Simulation summary

Within DFT-r2SCAN, orthorhombic HoPd2Si (Pnma) (remark: metallic, and in good metals electrons carry most of the heat) is found to have a K/G of 2.60, a longitudinal wave velocity of 4.66 km s⁻¹, a transverse wave speed cT of 2.35 km s⁻¹, an average elastic wave velocity vm of 2.63 km s⁻¹, a Debye temperature θD of 303 K and a minimum phonon thermal conductivity of 0.78 W/(m K).
Within DFT-r2SCAN, monoclinic ZrNbNiP (P2_1/m) (remark: metallic, and in good metals electrons carry most of the heat) is found to have a K/G of 1.86, a longitudinal wave velocity of 6.69 km s⁻¹, a transverse wave speed cT of 3.74 km s⁻¹, an average elastic wave velocity vm of 4.17 km s⁻¹, a Debye temperature θD of 497 K and a minimum phonon thermal conductivity of 1.3 W/(m K).
orthorhombic La2Cu4Zn5 (Fmmm) was studied in DFT-r2SCAN (remark: metallic, and in good metals electrons carry most of the heat), where its K/G equals 2.30, its longitudinal wave velocity equals 4.33 km s⁻¹, its transverse wave speed cT equals 2.27 km s⁻¹, its average elastic wave velocity vm equals 2.54 km s⁻¹, its Debye temperature θD equals 291 K and its minimum phonon thermal conductivity equals 0.73 W/(m K).
monoclinic Ba2AlF7 (C2/c) was studied in DFT-r2SCAN, where its K/G equals 3.07, its longitudinal wave velocity equals 4.14 km s⁻¹, its transverse wave speed cT equals 1.97 km s⁻¹, its average elastic wave velocity vm equals 2.22 km s⁻¹, its Debye temperature θD equals 263 K and its minimum phonon thermal conductivity equals 0.71 W/(m K).
Within DFT-r2SCAN, cubic uranium beryllide (UBe13) (Fm-3c) (remark: metallic, and in good metals electrons carry most of the heat) is found to have a K/G of 0.85, a longitudinal wave velocity of 8.18 km s⁻¹, a transverse wave speed cT of 5.54 km s⁻¹, an average elastic wave velocity vm of 6.05 km s⁻¹, a Debye temperature θD of 849 K and a minimum phonon thermal conductivity of 2.4 W/(m K).
Within r2SCAN+U, monoclinic TlCrF4 (C2/c) is found to have a K/G of 2.02, a longitudinal wave velocity of 3.45 km s⁻¹, a transverse wave speed cT of 1.88 km s⁻¹, an average elastic wave velocity vm of 2.10 km s⁻¹, a Debye temperature θD of 256 K and a minimum phonon thermal conductivity of 0.67 W/(m K).
Within DFT-r2SCAN, Y2Ge2O7 (P43212) is found to have a K/G of 2.42, a longitudinal wave velocity of 6.75 km s⁻¹, a transverse wave speed cT of 3.48 km s⁻¹, an average elastic wave velocity vm of 3.90 km s⁻¹, a Debye temperature θD of 493 K and a minimum phonon thermal conductivity of 1.4 W/(m K).
rhombohedral LaB2C (R-3m) was studied in DFT-r2SCAN (remark: metallic, and in good metals electrons carry most of the heat), where its K/G equals 1.37, its longitudinal wave velocity equals 7.11 km s⁻¹, its transverse wave speed cT equals 4.32 km s⁻¹, its average elastic wave velocity vm equals 4.78 km s⁻¹, its Debye temperature θD equals 605 K and its minimum phonon thermal conductivity equals 1.6 W/(m K).
triclinic C18H10F12I2N2 (P-1) was studied in r2SCAN+rVV10, where its K/G equals 2.36, its longitudinal wave velocity equals 3.03 km s⁻¹, its transverse wave speed cT equals 1.58 km s⁻¹, its average elastic wave velocity vm equals 1.77 km s⁻¹, its Debye temperature θD equals 232 K and its minimum phonon thermal conductivity equals 0.67 W/(m K).
Within DFT-r2SCAN, Sc4Ru3Sn (R-3m) (remark: metallic, and in good metals electrons carry most of the heat) is found to have a K/G of 2.61, a longitudinal wave velocity of 5.30 km s⁻¹, a transverse wave speed cT of 2.67 km s⁻¹, an average elastic wave velocity vm of 3.00 km s⁻¹, a Debye temperature θD of 343 K and a minimum phonon thermal conductivity of 0.87 W/(m K).
Within DFT-r2SCAN, monoclinic LaMoO5 (P2_1/c) is found to have a K/G of 2.55, a longitudinal wave velocity of 3.97 km s⁻¹, a transverse wave speed cT of 2.01 km s⁻¹, an average elastic wave velocity vm of 2.26 km s⁻¹, a Debye temperature θD of 265 K and a minimum phonon thermal conductivity of 0.69 W/(m K).
monoclinic BiGaAl2S6 (C2/c) was studied in r2SCAN+rVV10, where its K/G equals 1.74, its longitudinal wave velocity equals 3.16 km s⁻¹, its transverse wave speed cT equals 1.80 km s⁻¹, its average elastic wave velocity vm equals 2.01 km s⁻¹, its Debye temperature θD equals 206 K and its minimum phonon thermal conductivity equals 0.45 W/(m K).
Within DFT-r2SCAN, Mg2Zr (I4/mmm) (remark: metallic, and in good metals electrons carry most of the heat) is found to have a K/G of 1.43, a longitudinal wave velocity of 5.66 km s⁻¹, a transverse wave speed cT of 3.40 km s⁻¹, an average elastic wave velocity vm of 3.76 km s⁻¹, a Debye temperature θD of 398 K and a minimum phonon thermal conductivity of 0.88 W/(m K).
tetragonal SrLaMg2Ru (P4/mmm) was studied in DFT-r2SCAN (remark: metallic, and in good metals electrons carry most of the heat), where its K/G equals 2.00, its longitudinal wave velocity equals 4.05 km s⁻¹, its transverse wave speed cT equals 2.22 km s⁻¹, its average elastic wave velocity vm equals 2.48 km s⁻¹, its Debye temperature θD equals 239 K and its minimum phonon thermal conductivity equals 0.50 W/(m K).
rhombohedral LaYAsTe (R3m) was studied in r2SCAN+rVV10 (remark: metallic, and in good metals electrons carry most of the heat), where its K/G equals 1.71, its longitudinal wave velocity equals 4.49 km s⁻¹, its transverse wave speed cT equals 2.58 km s⁻¹, its average elastic wave velocity vm equals 2.86 km s⁻¹, its Debye temperature θD equals 277 K and its minimum phonon thermal conductivity equals 0.57 W/(m K).
tetragonal Ni8Sn (I4/mmm) was studied in DFT-r2SCAN (remark: metallic, and in good metals electrons carry most of the heat), where its K/G equals 2.33, its longitudinal wave velocity equals 5.71 km s⁻¹, its transverse wave speed cT equals 2.98 km s⁻¹, its average elastic wave velocity vm equals 3.33 km s⁻¹, its Debye temperature θD equals 440 K and its minimum phonon thermal conductivity equals 1.3 W/(m K).
Within DFT-r2SCAN, monoclinic Ca2MgTaO6 (P2_1/c) is found to have a K/G of 2.17, a longitudinal wave velocity of 6.47 km s⁻¹, a transverse wave speed cT of 3.45 km s⁻¹, an average elastic wave velocity vm of 3.86 km s⁻¹, a Debye temperature θD of 502 K and a minimum phonon thermal conductivity of 1.4 W/(m K).
rhombohedral SrLa3Al8 (R3m) was studied in DFT-r2SCAN (remark: metallic, and in good metals electrons carry most of the heat), where its K/G equals 1.38, its longitudinal wave velocity equals 5.40 km s⁻¹, its transverse wave speed cT equals 3.28 km s⁻¹, its average elastic wave velocity vm equals 3.62 km s⁻¹, its Debye temperature θD equals 381 K and its minimum phonon thermal conductivity equals 0.83 W/(m K).
rhombohedral Ca2CoIr (R3m) was studied in r2SCAN+rVV10 (remark: metallic, and in good metals electrons carry most of the heat), where its K/G equals 2.21, its longitudinal wave velocity equals 3.55 km s⁻¹, its transverse wave speed cT equals 1.89 km s⁻¹, its average elastic wave velocity vm equals 2.11 km s⁻¹, its Debye temperature θD equals 211 K and its minimum phonon thermal conductivity equals 0.46 W/(m K).
cubic Zr4Bi3 (I-43d) was studied in DFT-r2SCAN (remark: metallic, and in good metals electrons carry most of the heat), where its K/G equals 1.87, its longitudinal wave velocity equals 4.18 km s⁻¹, its transverse wave speed cT equals 2.33 km s⁻¹, its average elastic wave velocity vm equals 2.60 km s⁻¹, its Debye temperature θD equals 266 K and its minimum phonon thermal conductivity equals 0.58 W/(m K).
MgFeIr2 (Fm-3m) was studied in DFT-r2SCAN (remark: metallic, and in good metals electrons carry most of the heat), where its K/G equals 1.94, its longitudinal wave velocity equals 5.07 km s⁻¹, its transverse wave speed cT equals 2.80 km s⁻¹, its average elastic wave velocity vm equals 3.12 km s⁻¹, its Debye temperature θD equals 386 K and its minimum phonon thermal conductivity equals 1.0 W/(m K).
Within DFT-r2SCAN, CaCu5-type GdFe5 (P6/mmm) (remark: metallic, and in good metals electrons carry most of the heat) is found to have a K/G of 1.86, a longitudinal wave velocity of 5.01 km s⁻¹, a transverse wave speed cT of 2.80 km s⁻¹, an average elastic wave velocity vm of 3.12 km s⁻¹, a Debye temperature θD of 376 K and a minimum phonon thermal conductivity of 0.97 W/(m K).
Within DFT-r2SCAN, rhombohedral CuAuO2 (R-3m) (remark: metallic, and in good metals electrons carry most of the heat) is found to have a K/G of 3.31, a longitudinal wave velocity of 4.82 km s⁻¹, a transverse wave speed cT of 2.24 km s⁻¹, an average elastic wave velocity vm of 2.52 km s⁻¹, a Debye temperature θD of 330 K and a minimum phonon thermal conductivity of 1.0 W/(m K).
CaSn2Br6 (C2/m) was studied in r2SCAN+rVV10, where its K/G equals 1.93, its longitudinal wave velocity equals 2.71 km s⁻¹, its transverse wave speed cT equals 1.50 km s⁻¹, its average elastic wave velocity vm equals 1.67 km s⁻¹, its Debye temperature θD equals 159 K and its minimum phonon thermal conductivity equals 0.32 W/(m K).
Within DFT-r2SCAN, cubic ordered Ta0.5Nb0.5Zn2 (F-43m) (remark: metallic, and in good metals electrons carry most of the heat) is found to have a K/G of 1.60, a longitudinal wave velocity of 5.43 km s⁻¹, a transverse wave speed cT of 3.17 km s⁻¹, an average elastic wave velocity vm of 3.52 km s⁻¹, a Debye temperature θD of 428 K and a minimum phonon thermal conductivity of 1.1 W/(m K).
Within r2SCAN+rVV10, monoclinic Sc5Te8 (C2/m) (remark: metallic, and in good metals electrons carry most of the heat) is found to have a K/G of 2.00, a longitudinal wave velocity of 3.51 km s⁻¹, a transverse wave speed cT of 1.92 km s⁻¹, an average elastic wave velocity vm of 2.14 km s⁻¹, a Debye temperature θD of 205 K and a minimum phonon thermal conductivity of 0.42 W/(m K).
monoclinic Sc6Ge2PTe3 (C2/m) was studied in DFT-r2SCAN (remark: metallic, and in good metals electrons carry most of the heat), where its K/G equals 1.51, its longitudinal wave velocity equals 5.35 km s⁻¹, its transverse wave speed cT equals 3.17 km s⁻¹, its average elastic wave velocity vm equals 3.51 km s⁻¹, its Debye temperature θD equals 369 K and its minimum phonon thermal conductivity equals 0.81 W/(m K).
hexagonal LaMgTl (P-62m) was studied in DFT-r2SCAN (remark: metallic, and in good metals electrons carry most of the heat), where its K/G equals 1.46, its longitudinal wave velocity equals 3.70 km s⁻¹, its transverse wave speed cT equals 2.21 km s⁻¹, its average elastic wave velocity vm equals 2.45 km s⁻¹, its Debye temperature θD equals 238 K and its minimum phonon thermal conductivity equals 0.48 W/(m K).
RuAuZn (P4/nmm) was studied in DFT-r2SCAN (remark: metallic, and in good metals electrons carry most of the heat), where its K/G equals 3.30, its longitudinal wave velocity equals 4.22 km s⁻¹, its transverse wave speed cT equals 1.96 km s⁻¹, its average elastic wave velocity vm equals 2.21 km s⁻¹, its Debye temperature θD equals 267 K and its minimum phonon thermal conductivity equals 0.75 W/(m K).
monoclinic FeV2O6 (C2/c) was studied in r2SCAN+U, where its K/G equals 3.53, its longitudinal wave velocity equals 5.01 km s⁻¹, its transverse wave speed cT equals 2.27 km s⁻¹, its average elastic wave velocity vm equals 2.56 km s⁻¹, its Debye temperature θD equals 319 K and its minimum phonon thermal conductivity equals 0.93 W/(m K).
Within DFT-r2SCAN, monoclinic Pd5Cu2Au5 (C2/m) (remark: metallic, and in good metals electrons carry most of the heat) is found to have a K/G of 3.89, a longitudinal wave velocity of 3.92 km s⁻¹, a transverse wave speed cT of 1.71 km s⁻¹, an average elastic wave velocity vm of 1.93 km s⁻¹, a Debye temperature θD of 231 K and a minimum phonon thermal conductivity of 0.66 W/(m K).
monoclinic Mg3Au3Ga2 (C2/m) was studied in DFT-r2SCAN (remark: metallic, and in good metals electrons carry most of the heat), where its K/G equals 4.01, its longitudinal wave velocity equals 3.39 km s⁻¹, its transverse wave speed cT equals 1.47 km s⁻¹, its average elastic wave velocity vm equals 1.66 km s⁻¹, its Debye temperature θD equals 189 K and its minimum phonon thermal conductivity equals 0.52 W/(m K).